* Al₂IrY (space group Cmcm), compare: mixture: RPBE against the same mixture relaxed again energy above the competing-phase mixture (RPBE) 28 meV atom⁻¹
* NaRh5P3 (space group P4/nmm), compare: mixture: RPBE against the same mixture relaxed again energy above the competing-phase mixture (RPBE) 22 meV atom⁻¹
* Hf₂IrMn (space group Fm3̄m), compare: mixture: RPBE against the same mixture relaxed again energy above the competing-phase mixture (RPBE) -3 meV atom⁻¹
* orthorhombic PdSn, compare: mixture: RPBE against the same mixture relaxed again energy above the competing-phase mixture (RPBE) -39 meV atom⁻¹